| Compound | Symmetry | Theory | Formation enthalpy [eV per atom] |
|---|---|---|---|
| Pt2NiGe3 | #160 | r2SCAN+rVV10 | -0.23 |